Computed values

Formula; Symmetry; System; Functional; Remark; Result
TiP2O6F2; P-3; -; rVV10; -; "elastic stiffness constant C33 27.67 GPa; elastic stiffness constant C44 20.41 GPa; ν_H 0.165"
BaY2O2; I4/mmm; (1 0 0) face, 7.9 Å film; HSE; -; electronic density of states near the Fermi level (within about 0.2 eV) 0.620 states/eV per atom
Ta2MoMn; P4/mmm; (1 1 0) face, 6.6 Å film; GGA-PBEsol; -; surface energy 3.1 J/m2
Ba2SrMg; P4mm; (1 1 0) face, 9.0 Å film; GGA-PBEsol; -; electronic density of states near the Fermi level (within about 0.2 eV) 1.479 states/eV per atom
PtNi2Si3; R3m; Bi substituting for Si (site 1 of 3), 1 in 12; optB88-vdW; -; electronic density of states near the Fermi level (within about 0.4 eV) 0.404 states/eV per atom
Mo2VSe6; Cm; sheet, 2 layers; r²SCAN+rVV10; -; work function 5.4 eV
Zr2Sn; Pnma; (0 0 1) face, 4.6 Å film; r²SCAN; -; electronic density of states near the Fermi level (within about 0.2 eV) 1.090 states/eV per atom
Mg2Zn3SSe4; R3m; (11-20) face, 6.0 Å film; HISS; -; theoretical smallest direct gap 3.714 eV
AuAg3In; R3m; (11-20) face, 5.9 Å film; GGA-PBEsol; -; surface energy 0.9 J/m2
ZnMoO4; P2/c; Br(O) center (2-fold site), 1 in 16; BEEF-vdW; doubtful: it includes the strain energy of another functional's geometry; substitution energy 2.3 eV
LaY4Ag; P4/mmm; -; HSE12s; -; electronic density of states near the Fermi level (within about 0.4 eV) 1.258 states/eV per atom
Ag2ZnSnS4; I-42m; Ti substituting for Sn, 1 in 4; PBE0; -; "theoretical widest DOS gap near the Fermi level E_F 2.428 eV; theoretical HOMO-LUMO energy gap ΔE_HL 2.428 eV"
SnSi5Ge6; P2; Si(i)^{×} center, 24-atom cell, from the pure elements; GGA-PBEsol; -; defect formation energy 3.1 eV
Sc4As3Se; Cmmm; I(Se) center, 1 in 4; HSE; -; electronic density of states near the Fermi level (within about 0.4 eV) 0.251 states/eV per atom
CrPd3; Fmmm; -; r²SCAN; -; "electronic density of states near the Fermi level (within about 0.4 eV) 1.096 states/eV per atom; maximum site-projected spin moment 3.509 μB"
Ir8Pt; I4/mmm; O(i)^{×} center, 27-atom cell, Ir-rich; HSE; doubtful: it includes the strain energy of another functional's geometry; defect formation energy 2.5 eV